Computed values

DFT (PBE) run on PbCoNb (F-43m, No. 216) finished: volume = 18.5 Å³/atom